Computed values

Si(111) with a full layer of H, one on each top Si atom, etch step (*Si)SiCl3 → *SiCl + SiCl2(g) (SiCl2 leaving), A = 1.15 nm² per surface cell by ωB97M-V//r2SCAN+rVV10 (remark: r2SCAN+rVV10 missed its lab check on barriers) => activation barrier 1.90 eV, reverse barrier (from the adsorbed products) 0.40 eV, overall barrier (largest rise from any state to a later one, desorption included) 1.90 eV
amorphous SiO<sub>2</sub> surface with an OH density of 4.1 nm⁻², reaction OH* + phenol → OPh* + H2O, slab cell with a surface area of 1.45 nm² by optB88-vdW//r2SCAN+rVV10 (remark: r2SCAN+rVV10 missed its lab check on barriers; one patch of a glass that a learned potential made; the adsorbed and transition states count from slightly different forms of the surface; the slab has a lower form) => activation barrier (from the adsorbed state) 1.52 eV